First-principles data

FeRh2Se4 [P-1, No. 2], copper atom occupying an iron lattice site (Cu_Fe), 1 out of 4 by MS-PBEl (remark: doubtful: it includes the strain energy of another functional's geometry) → substitution energy 0.05 eV
C15 TiCo2, niobium atom occupying a titanium lattice site (Nb_Ti), 1 out of 8 by DFT-LDA (remark: doubtful: it includes the strain energy of another functional's geometry) → substitution energy 0.49 eV
NbCoB2 [Pnma], Rh substituting for Co, 1 in 8 by AM05 (remark: doubtful: it includes the strain energy of another functional's geometry) → substitution energy 0.82 eV
Cr23C6 [Fm-3m, No. 225], cadmium atom occupying a chromium lattice site (Cd_Cr) (4-fold site), 1 out of 23 by OFR2 → substitution energy 1.97 eV